{"compound": "hafnium nitride (HfN)", "space_group": "Fm-3m, #225", "system": "silicon diffusing by the vacancy mechanism, replacing hafnium, with a hafnium-site vacancy as its partner", "method": "DFT (r2SCAN)", "Bader charge of Si (in the lowest state) [e]": 2.90, "magnetic moment of Si (in the lowest state) [μB]": 0.0, "relaxation volume (in the lowest state) [Å³]": -5.9, "shortest Si-N distance (in the lowest state) [Å]": 1.84}
{"compound": "bare Si(100), with buckled dimers (p(2×2))", "system": "surface Si atom (bonded to 3 Si, and to Cl of the adsorbate; 0.3 Å below the adsorbate-free surface's top heavy atom; one of 2 alike) beside reacted WOCl4 (split into Cl2OW (on Si) and 2 × Cl (on Si)), coverage 0.85 per nm²", "method": "r²SCAN on r²SCAN+rVV10 geometries", "remark": "other products may be lower", "Bader charge of Si (ground state) [e]": 0.69, "Bader charge of Si (with the core hole, counting its charge) [e]": -0.51, "range of the initial-state Si 2p3/2 shifts over the like atoms (highest less lowest) [eV]": 0.23}
{"compound": "a-HfO2/a-SiO2 capacitor with TiN(001) top and bottom electrodes and an extra 1.7 O atoms per nm²", "system": "Si atom (bonded to 4 O at 1.59 to 1.65 Å; 4.1 Å into the amorphous SiO2 from the electrode's outer plane) in a stack", "method": "DFT (r2SCAN)", "remark": "one small model of the interface", "Bader charge of Si (ground state) [e]": 3.35, "gain of electrons on the atom with a core hole (in the bands within about 1 eV of the Fermi level)": 0.00}
{"compound": "alpha-quartz SiO2", "space_group": "P3221", "system": "Mg on Si's site next to S on O's site, charge -2", "method": "DFT (r2SCAN)", "Bader charge of Si (one atom 3.4 Å from the defect's centre) [e]": 3.20, "Bader charge of O (one atom 3.6 Å from the defect's centre) [e]": -1.63, "Bader charge of Si (mean over 2 atoms 3.7 Å from the defect's centre) [e]": 3.21, "Bader charge of O (mean over 2 atoms 3.8 Å from the defect's centre) [e]": -1.62, "Bader charge of O (one atom 3.9 Å from the defect's centre) [e]": -1.63, "Bader charge of O (one atom 4.0 Å from the defect's centre) [e]": -1.63}
{"compound": "HfO2(-111) (monoclinic, hydroxylated, 2.3 terminal OH nm⁻² + 2.3 bridging OH nm⁻²)", "system": "Si atom (bonded to N and 3 C; one of 2 alike) of intact adsorbed SiMe3(NHSiMe3), θ = 0.76 nm⁻²", "method": "r²SCAN on r²SCAN+rVV10 geometries", "Bader charge of Si (ground state) [e]": 2.84, "Bader charge of Si (with the core hole, counting its charge) [e]": 2.06, "adsorbate's gain of Bader electrons with the core hole (which overstates the charge transfer)": 0.12, "range of the initial-state Si 2p3/2 shifts over the like atoms (highest less lowest) [eV]": 0.11}
{"compound": "Si2N2O", "space_group": "Cmc21", "system": "Sn on Si's site, charge 0, atom: Si with 1 O at 1.62 Å and 3 N at 1.72 to 1.73 Å, 3.2 Å from the defect", "method": "DFT (r2SCAN)", "Bader charge of Si (ground state) [e]": 3.12, "change in the Bader charge of Si (from the perfect crystal) [e]": -0.01}
{"compound": "4H-silicon carbide", "system": "substitutional chlorine on the carbon site adjacent to a silicon monovacancy (Cl_C–V_Si), 4H polytype, charge -1, on the Si site with 4 C at 1.88 to 1.89 Å and the C site with 4 Si at 1.88 to 1.90 Å, atom: Si with 3 C at 1.82 to 1.84 Å and 1 Cl at 2.26 Å, 2.3 Å from the defect", "method": "DFT (r2SCAN)", "Bader charge of Si (ground state) [e]": 2.69}
{"compound": "bare NiSi(010), in the setting Pnma, whose b is the shortest axis", "system": "surface Si atom (bonded to 4 Ni and Si, and to S of the adsorbate; level with the adsorbate-free surface's top heavy atom) beside reacted MeSH (split into CH3S (on Si) and H (on Si)), coverage 0.89 per nm²", "method": "r²SCAN on r²SCAN+rVV10 geometries", "remark": "the thin slab distorts; the surface is metastable, as it has a lower form; other products may be lower", "Bader charge of Si (ground state) [e]": 0.72, "Bader charge of Si (with the core hole, counting its charge) [e]": -0.16}
{"compound": "ordered Hf0.5Zr0.5O2", "space_group": "Pc, #7", "system": "substitutional silicon on the hafnium site adjacent to an oxygen monovacancy (Si_Hf–V_O), polar orthorhombic phase, Hf and Zr in alternate (001) planes, charge -2, on the O site with 2 Hf at 2.04 to 2.13 Å and 1 Zr at 2.17 Å, atom: Si with 2 O at 1.73 to 1.74 Å, 1 Zr at 2.81 Å and 1 Hf at 2.89 Å, part of the defect", "method": "DFT (r2SCAN)", "Bader charge of Si (ground state) [e]": 0.97}
{"compound": "Ru(0001), with a quarter layer of O in hcp hollows (2×2)", "system": "Si atom (in H4NSi3; bonded to 2 H and N, and to Ru of the surface) of reacted trisilylamine (split into H4NSi3 (on O and Ru) and 5 × H (on Ru)), coverage 0.99 per nm²", "method": "r²SCAN on r²SCAN+rVV10 geometries", "remark": "other products may be lower", "Bader charge of Si (ground state) [e]": 2.27, "Bader charge of Si (with the core hole, counting its charge) [e]": 1.46, "adsorbate's gain of Bader electrons with the core hole (which overstates the charge transfer)": 1.12}
{"compound": "beta-Si3N4", "space_group": "P63/m", "system": "Hg on Si's site, charge -2, atom: Si with 4 N at 1.63 to 1.75 Å, 3.2 Å from the defect", "method": "DFT (r2SCAN)", "Bader charge of Si (ground state) [e]": 3.09, "change in the Bader charge of Si (from the perfect crystal) [e]": 0.01}
{"compound": "α-aluminum oxide", "space_group": "R-3c, #167", "system": "substitutional silicon on the aluminum site adjacent to an oxygen interstitial (Si_Al–O_i), charge -1, atom: Si with 6 O at 1.70 to 2.00 Å, part of the defect", "method": "DFT (r2SCAN)", "Bader charge of Si (ground state) [e]": 3.21}
{"compound": "excess Si atom in non-crystalline TiN", "system": "inserted into the largest voids, then relaxed, average over sites", "method": "DFT (r2SCAN)", "remark": "a learned potential made the glass", "Bader charge of Si (at rest) [e]": 1.40, "Bader volume of Si (at rest) [Å³]": 10.7, "magnetic moment of Si (at rest) [μB]": 0.0, "distance from Si to its nearest atom (at rest) [Å]": 1.78}
{"compound": "bare Ir(111)", "system": "Si atom (bonded to 4 Cl, and to Ir of the surface) of intact adsorbed SiCl4, coverage 0.98 per nm²", "method": "r²SCAN on r²SCAN+rVV10 geometries", "remark": "at best metastable, as a reacted form is lower", "Bader charge of Si (ground state) [e]": 2.12, "Bader charge of Si (with the core hole, counting its charge) [e]": 1.24, "adsorbate's gain of Bader electrons with the core hole (which overstates the charge transfer)": 1.16}
{"compound": "gaseous tetrakis(dimethylamino)silane (Si(NMe2)4)", "system": "Si atom (bonded to 4 N), isolated molecule", "method": "r²SCAN on r²SCAN+rVV10 geometries", "Bader charge of Si (ground state) [e]": 3.09, "Bader charge of Si (with the core hole, counting its charge) [e]": 3.08}
{"compound": "clean Rh(111) surface", "system": "Si atom (bonded to 2 N and 2 C) of intact adsorbed SiMe2(NMe2)2, θ = 1.01 nm⁻²", "method": "r²SCAN on r²SCAN+rVV10 geometries", "Bader charge of Si (ground state) [e]": 2.89}
{"compound": "clean CoSi2(111) surface with Si–Co–Si trilayer termination", "system": "surface Si atom (bonded to 3 Co and 3 Si, and to Cl of the adsorbate; level with the adsorbate-free surface's top heavy atom; one of 2 alike) beside reacted BCl3 (split into BCl2 (on Co and Si) and Cl (on Co and Si)), θ = 0.91 nm⁻²", "method": "r²SCAN on r²SCAN+rVV10 geometries", "remark": "other products may be lower", "Bader charge of Si (ground state) [e]": 0.74, "Bader charge of Si (with the core hole, counting its charge) [e]": -0.16, "range of the initial-state Si 2p3/2 shifts over the like atoms (highest less lowest) [eV]": 0.18}
{"compound": "bare (100) face of TiN", "system": "Si atom (in C4H12NSi; bonded to N and 2 C, and to Ti of the surface) of the adsorbed product of the step SiMe2(NMe2)2 → SiMe2(NMe2)* + NMe2*, θ = 0.86 nm⁻²", "method": "r²SCAN on r²SCAN+rVV10 geometries", "remark": "the product may have lower forms; the hole is probably overscreened in this small cell", "Bader charge of Si (with the core hole, counting its charge) [e]": 1.24, "adsorbate's gain of Bader electrons with the core hole (which overstates the charge transfer)": 0.65}
{"compound": "excess Si atom in non-crystalline TaN", "system": "inserted into the largest voids, then relaxed, average over sites", "method": "DFT (r2SCAN)", "remark": "a learned potential made the glass", "Bader charge of Si (at the easiest hop's saddle) [e]": 0.74, "Bader volume of Si (at the easiest hop's saddle) [Å³]": 13.0, "magnetic moment of Si (at the easiest hop's saddle) [μB]": 0.0, "distance from Si to its nearest atom (at the easiest hop's saddle) [Å]": 1.84}
{"compound": "clean m-ZrO2(-111)", "system": "Si atom (bonded to 2 N and 2 C) of intact adsorbed SiMe2(NMe2)2, θ = 0.75 nm⁻²", "method": "r²SCAN on r²SCAN+rVV10 geometries", "Bader charge of Si (ground state) [e]": 2.90, "Bader charge of Si (with the core hole, counting its charge) [e]": 2.25, "adsorbate's gain of Bader electrons with the core hole (which overstates the charge transfer)": 0.14}
{"compound": "bare (110) face of RuAl", "system": "Si atom (bonded to N and 3 C; one of 2 alike) of intact adsorbed SiMe3(NHSiMe3), θ = 1.00 nm⁻²", "method": "r²SCAN on r²SCAN+rVV10 geometries", "remark": "at best metastable, as a reacted form is lower; the hole is probably overscreened in this small cell", "Bader charge of Si (with the core hole, counting its charge) [e]": 2.16, "adsorbate's gain of Bader electrons with the core hole (which overstates the charge transfer)": 0.38}
{"compound": "Ta", "space_group": "P42/mnm", "system": "Si migration by the interstitial mechanism", "method": "DFT (r2SCAN)", "Bader charge of Si (at the transition state) [e]": -1.15, "magnetic moment of Si (at the transition state) [μB]": 0.0, "relaxation volume (at the transition state) [Å³]": 18.8, "shortest Si-Ta distance (at the transition state) [Å]": 2.32}
{"compound": "bare Cu(111)", "system": "Si atom (in SiH3; bonded to 3 H, and to 3 Cu of the surface) of the adsorbed product of the step SiH4 → SiH3* + H*, coverage 1.14 per nm²", "method": "r²SCAN on r²SCAN+rVV10 geometries", "remark": "the product may have lower forms", "Bader charge of Si (ground state) [e]": 1.79, "Bader charge of Si (with the core hole, counting its charge) [e]": 0.87, "adsorbate's gain of Bader electrons with the core hole (which overstates the charge transfer)": 0.92}
{"compound": "bare TiSi2 (001) substrate (C54 phase)", "system": "Si atom (in SiH2; bonded to 2 H, and to 2 Si and Ti of the surface) of reacted SiH2Cl2 (split into SiH2 (on Si and Ti) and 2 × Cl (on Ti)), θ = 0.64 nm⁻²", "method": "r²SCAN on r²SCAN+rVV10 geometries", "remark": "the thin slab distorts; the surface is metastable, as it has a lower form; other products may be lower", "Bader charge of Si (ground state) [e]": 0.90, "Bader charge of Si (with the core hole, counting its charge) [e]": -0.29, "adsorbate's gain of Bader electrons with the core hole (which overstates the charge transfer)": 1.57}
{"compound": "clean W(110) surface", "system": "Si atom (in C3H9Si; bonded to 3 C, and to 3 W of the surface) of the adsorbed product of the step SiMe3(NMe2) → SiMe3* + NMe2*, θ = 0.88 nm⁻²", "method": "r²SCAN on r²SCAN+rVV10 geometries", "remark": "the product may have lower forms", "Bader charge of Si (ground state) [e]": 1.74, "Bader charge of Si (with the core hole, counting its charge) [e]": 0.88, "adsorbate's gain of Bader electrons with the core hole (which overstates the charge transfer)": 0.90}
{"compound": "hafnium silicate (HfSiO4)", "space_group": "I4_1/amd, #141", "system": "hafnium monovacancy (V_Hf), charge -4, atom: Si with 4 O at 1.58 to 1.66 Å, 3.0 Å from the defect", "method": "DFT (r2SCAN)", "Bader charge of Si (ground state) [e]": 3.19, "change in the Bader charge of Si (from the perfect crystal) [e]": 0.00}
{"compound": "bare Mo(110)", "system": "Si atom (bonded to 2 N and 2 C) of intact adsorbed SiMe2(NMe2)2, coverage 0.89 per nm²", "method": "r²SCAN on r²SCAN+rVV10 geometries", "remark": "at best metastable, as a reacted form is lower", "Bader charge of Si (ground state) [e]": 2.88}